clean GaAs(001) with the c(4×4)β reconstruction, neutral Al atom on Ga's site, surface cell area 1.28 nm² by RPBE//r2SCAN+rVV10 (remark: r2SCAN+rVV10 missed its lab check) → segregation energy from the ninth atomic layer to the third atomic layer (negative if favourable) 0.06 eV, segregation energy from the ninth atomic layer to the fifth atomic layer (negative if favourable) 0.00 eV, segregation energy from the ninth atomic layer to the seventh atomic layer (negative if favourable) 0.00 eV
H-covered 2×2 InP(001) surface, neutral S atom on P's site, one H per dimer, 1.39 nm² cell by rev-vdW-DF2//r2SCAN+rVV10 (remark: r2SCAN+rVV10 missed its lab check) → segregation energy from the ninth atomic layer to the third atomic layer (negative if favourable) -0.33 eV, segregation energy from the ninth atomic layer to the fifth atomic layer (negative if favourable) -0.12 eV, segregation energy from the ninth atomic layer to the seventh atomic layer (negative if favourable) -0.06 eV
H-covered 2×2 InP(001) surface, neutral Te atom on P's site, one H per dimer, 1.39 nm² cell by RPBE//r2SCAN+rVV10 (remark: r2SCAN+rVV10 missed its lab check) → segregation energy from the ninth atomic layer to the third atomic layer (negative if favourable) -0.24 eV, segregation energy from the ninth atomic layer to the fifth atomic layer (negative if favourable) -0.16 eV, segregation energy from the ninth atomic layer to the seventh atomic layer (negative if favourable) -0.09 eV